{"formula": "electron-impact ion-pair formation from gas-phase Si₂H₃ giving SiHSiH⁺ and H⁻", "case": "parent molecule: disilenyl radical", "xc": "B2GP-PLYP-D3(BJ)//ωB97X-D3(BJ)", "remark": "not checked against measurements", "thermochemical threshold energy at 0 K [eV]": 9.66}
{"formula": "CrS⁻ + S dissociation channel of electron attachment to an isolated CrS₂ molecule", "xc": "ωB97M-V//ωB97X-D3(BJ)", "remark": "not checked against measurements; spin-contaminated", "thermochemical threshold energy at 0 K [eV]": 1.40}
{"formula": "the gas-phase ion-pair formation e⁻ + In(dmp) → In⁻ + dmp⁺ (rearranged) + e⁻", "case": "dmp: 3-dimethylaminopropyl", "xc": "CCSD(T)//ωB97X-D3(BJ)", "remark": "not checked against measurements; an atom's spin-orbit lowering may be too small", "thermochemical threshold energy at 0 K [eV]": 7.15}
{"formula": "the gas-phase dissociative electron attachment e⁻ + MoO(Me-amd)2 → Mo(Me-amd)2⁻ (rearranged) + O", "case": "Me-amd: N,N'-dimethylacetamidinato", "xc": "ωB97M-V//ωB97X-D3(BJ)", "remark": "not checked against measurements", "thermochemical threshold energy at 0 K [eV]": 7.76}
{"formula": "gas-phase dissociative ionization e⁻ + PMe2(OSiMe3) → PMe(OSiMe3) + CH3⁺ + 2 e⁻", "xc": "B2GP-PLYP-D3(BJ)//ωB97X-D3(BJ)", "remark": "not checked against measurements", "thermochemical threshold energy at 0 K [eV]": 12.75}
{"formula": "gas-phase dissociative electron attachment e⁻ + HfCpH → HfH + Cp⁻", "xc": "r2SCAN-D4//ωB97X-D3(BJ)", "remark": "not checked against measurements; a ground state's spin is unsure; a structure keeps a stray imaginary mode", "thermochemical threshold energy at 0 K [eV]": 2.86}
{"formula": "CHClBr⁻ + H dissociation channel of electron attachment to an isolated CH₂ClBr molecule", "xc": "ωB97M-V//ωB97X-D3(BJ)", "remark": "not checked against measurements", "thermochemical threshold energy at 0 K [eV]": 2.55}
{"formula": "gas-phase dissociative electron attachment e⁻ + TaMe → Ta + CH3⁻", "xc": "CCSD(T)//ωB97X-D3(BJ)", "remark": "not checked against measurements; an atom's spin-orbit lowering may be too small", "thermochemical threshold energy at 0 K [eV]": 2.39}
{"formula": "gas-phase ion-pair formation e⁻ + Si(O)Me → SiMe⁺ + O⁻ + e⁻", "xc": "PBE0-D3(BJ)//ωB97X-D3(BJ)", "remark": "not checked against measurements", "thermochemical threshold energy at 0 K [eV]": 11.73}
{"formula": "gas-phase ion-pair formation e⁻ + Nb(NtBu)H2 → NbH2⁻ + NtBu⁺ (rearranged) + e⁻", "xc": "PBE0-D3(BJ)//ωB97X-D3(BJ)", "remark": "not checked against measurements; the double hybrid and the other functionals disagree", "thermochemical threshold energy at 0 K [eV]": 10.36}
{"formula": "gas-phase dissociative ionization e⁻ + IrCp(CO)(NCMe) → IrCp(NCMe) + CO⁺ + 2 e⁻", "case": "NCMe: acetonitrile", "xc": "r2SCAN-D4//ωB97X-D3(BJ)", "remark": "not checked against measurements", "thermochemical threshold energy at 0 K [eV]": 16.83}
{"formula": "the gas-phase dissociative electron attachment e⁻ + SbPhCl2 → SbCl2⁻ + Ph", "xc": "ωB97M-V//ωB97X-D3(BJ)", "remark": "not checked against measurements; a ground state's spin is unsure", "thermochemical threshold energy at 0 K [eV]": 1.04}
{"formula": "the gas-phase dissociative electron attachment e⁻ + RuO2H → RuO2 + H⁻", "xc": "ωB97M-V//ωB97X-D3(BJ)", "remark": "not checked against measurements", "thermochemical threshold energy at 0 K [eV]": 1.67}
{"formula": "gas-phase dissociative electron attachment e⁻ + Hf(MeCp)2Me → Hf(MeCp)Me + MeCp⁻", "xc": "ωB97M-V//ωB97X-D3(BJ)", "remark": "not checked against measurements; spin-contaminated", "thermochemical threshold energy at 0 K [eV]": 3.08}
{"formula": "the gas-phase ion-pair formation e⁻ + AsO → As⁺ + O⁻ + e⁻", "xc": "ωB97M-V//ωB97X-D3(BJ)", "remark": "not checked against measurements; an atom's spin-orbit lowering may be too small", "thermochemical threshold energy at 0 K [eV]": 13.00}
{"formula": "the gas-phase ion-pair formation e⁻ + C2F5I → CF2I⁺ + CF3⁻ + e⁻", "case": "parent molecule: pentafluoroiodoethane", "xc": "r2SCAN-D4//ωB97X-D3(BJ)", "remark": "not checked against measurements", "thermochemical threshold energy at 0 K [eV]": 10.16}
{"formula": "gas-phase MgI⁺ production via e⁻ + MgI(NH₂) → MgI⁺ + NH₂ + 2e⁻", "xc": "PBE0-D3(BJ)//ωB97X-D3(BJ)", "remark": "not checked against measurements", "thermochemical threshold energy at 0 K [eV]": 10.83}
{"formula": "the gas-phase dissociative electron attachment e⁻ + AlH2(OSiMe3) → AlH2⁻ + OSiMe3", "xc": "r2SCAN-D4//ωB97X-D3(BJ)", "remark": "not checked against measurements", "thermochemical threshold energy at 0 K [eV]": 4.58}
{"formula": "gas-phase dissociative electron attachment e⁻ + ZnMe(Me-amd) → Zn(Me-amd) + CH3⁻", "case": "Me-amd: N,N'-dimethylacetamidinato", "xc": "r2SCAN-D4//ωB97X-D3(BJ)", "remark": "not checked against measurements", "thermochemical threshold energy at 0 K [eV]": 3.05}
{"formula": "gas-phase dissociative electron attachment e⁻ + W(OMe)2 → W(OMe) + OCH3⁻", "xc": "B2GP-PLYP-D3(BJ)//ωB97X-D3(BJ)", "remark": "not checked against measurements; a ground state's spin is unsure", "thermochemical threshold energy at 0 K [eV]": 3.87}
{"formula": "gas-phase dipolar dissociation e⁻ + PH₂(CF₃) → PH₂⁻ + CF₃⁺ + e⁻", "xc": "ωB97M-V//ωB97X-D3(BJ)", "remark": "not checked against measurements", "thermochemical threshold energy at 0 K [eV]": 10.85}
{"formula": "Fe⁺ production in the gas phase through e⁻ + FeBr → Fe⁺ + Br + 2e⁻", "xc": "CCSD(T)//ωB97X-D3(BJ)", "remark": "not checked against measurements; includes a large, rough spin-orbit shift; a ground state's spin is unsure", "thermochemical threshold energy at 0 K [eV]": 10.70}
{"formula": "gas-phase dissociative electron attachment e⁻ + Hf(NH2)2(NMe2) → Hf(NH2)(NMe2)⁻ + NH2", "xc": "ωB97M-V//ωB97X-D3(BJ)", "remark": "not checked against measurements", "thermochemical threshold energy at 0 K [eV]": 4.24}
{"formula": "gas-phase dissociative electron attachment e⁻ + SnMe2(OMe)2 → SnMe(OMe)2⁻ + CH3", "xc": "B2GP-PLYP-D3(BJ)//ωB97X-D3(BJ)", "remark": "not checked against measurements", "thermochemical threshold energy at 0 K [eV]": 0.41}